DFT results

At the r²SCAN+rVV10 level, aluminum (110) surface, bare before adsorption, with 8.9 × 10¹⁴ N atoms/cm² adsorbed (periodic surface cell, 0.90 nm² in area) (remark: a rebuilt layer, which a real surface needn't reach) shows a back bonds broken per computational cell of 31.
At the r²SCAN+rVV10 level, copper (110) surface, bare before adsorption, with 1.4 × 10¹⁴ H atoms/cm² adsorbed (periodic surface cell, 0.72 nm² in area) shows a back bonds broken per computational cell of 0.0.
At the r²SCAN+rVV10 level, initially clean monoclinic HfO2(-111) with 0.8 O per nm² each replaced by 2 Cl (periodic surface cell, 1.31 nm² in area) shows a back bonds broken per computational cell of 0.0.
At the r²SCAN+rVV10 level, restructured a-SiO2 terminated by free OH after adsorption of 5.5 HCl molecules per nm² (periodic surface cell, 1.45 nm² in area) (remark: a rebuilt layer, which a real surface needn't reach; one patch of a glass that a learned potential made) shows a back bonds broken per computational cell of 11.